First-principles data

## antiperovskite La3PbC
linear response in r2SCAN results
electron-phonon interaction constant λ: 0.75

## TiReSi in P-62m
linear response in PBEsol results
electron-phonon interaction constant λ: 0.23

## Zr3NbGa2 in P-3m1
linear response in r2SCAN results
electron-phonon interaction constant λ: 0.68

## silver subfluoride (Ag2F) in P-3m1
linear response in PBEsol results
electron-phonon interaction constant λ: 0.27